{"formula": "InAl3N2As2", "sg": "Cm", "xc": "MACE-MPA-0 (machine-learned potential)", "remark": "doubtful: it relaxed to a cell whose proportions differ from the given one's by over 8%", "formation enthalpy [eV per atom]": -0.47}
{"formula": "CuAl2-type Ta2Ni", "xc": "DFT-PBEsol", "formation enthalpy [eV per atom]": -0.25}